Simulation summary

mullite-type Bi2Al4O9, substitutional Hg impurity at the Al site (6-fold site), substitution level 1/8 / LDA / calculated largest Eg near the Fermi energy 1.709 eV / calculated HOMO-LUMO energy gap ΔEHL 0.000 eV